Computed values

* Mn2Ir (I4/mmm, No. 139): r2SCAN shear modulus of elasticity 100 GPa, modulus of elasticity 240 GPa
* Sc2TiSi (P4/nmm): r2SCAN mass density 3.40 g/cm3, energy above the convex hull of competing phases 50 meV per atom, atomization energy per atom 4.86 eV/atom, electronic DOS g(EF) 0.74 per eV per atom